Calculated properties

* NiRh2Ti3 (P-3m1): PBEsol atomic volume 14.1 A^3/atom
* Y2CoNi4Si3 (P-4m2): r2SCAN atomic volume 14.7 A^3/atom
* Sr2Mn4Si3Ge (Amm2), at 6 GPa: BEEF-vdW magnetic moment per atom 0.75 μB/atom
* CS2 (Cmce), -1.6% biaxial strain in the (001) plane: HLE16 median optical transition energy 4.300 eV
* AgGe2As3 (Imm2): PBEsol atomic volume 23.7 A^3/atom
* Sc2InGaN4 (Amm2): HSE06 cell parameter a 3.412 Å, b 6.844 Å, cell parameter along the c axis 9.550 Å, ρ 4.921 g cm⁻³, mean NN distance 2.034 Å
* MnCoNi6 (Pmm2), -0.75% uniaxial strain along [001]: MEAM (force field) energy difference ΔE with respect to the unstrained lattice 0.459 meV atom⁻¹, applied uniaxial stress (σ > 0 for tension) -1.765 GPa
* HfMoVS6 (P312): r2SCAN+D3(BJ) ρ 4.934 g cm⁻³, mean NN distance 2.419 Å, cell parameter a 5.933 Å, cell parameter along the c axis 5.715 Å, Mo-site bond length averaged over the 6 nearest neighbours 2.435 Å
* BaLaGe2 (Cmcm): HSE06 near-Fermi-level density of states (DOS, window half-width ≈ 0.2 eV) 0.548 states/eV per atom
* Hg6SSe2Te3 (Pmm2): r2SCAN (remark: without LO-TO splitting) highest phonon wavenumber at q = 0 (without LO–TO splitting) 232 cm⁻¹
* InMnRh2 (P4/mmm): MVS calculated energy gap 0.00 eV
* Ba2PtCu (R3m): HSE06 atomic volume 37.9 A^3/atom